Calculated properties

1. Ge2ZrSnO6 (space group P4/mmm): MS1 theoretical lowest direct band-gap energy E_dir 1.836 eV
2. RuPt2NiAl4 (space group Cmmm), (010) in-plane biaxial strain of -2%: PBEsol density of states N(E) averaged over approximately E_F ± 0.2 eV 0.282 states/eV per atom, E(ε) − E(0) 7.021 meV atom⁻¹, direction-averaged in-plane stress σ_ip (positive for tension) -4.428 GPa
3. VPt2S6 (space group R-3), ferromagnetic (10-10) planes stacked antiferromagnetically: mBEEF (remark: doubtful: it includes the strain energy of another functional's geometry) energy relative to the solution obtained from ferromagnetic initial spins -124.0 meV per V atom
4. ordered Co2Ge0.5Si0.5 (space group P4/mmm), keeping the Pt4GeSi lattice: LDA total magnetic moment per atom 0.44 μ_B/atom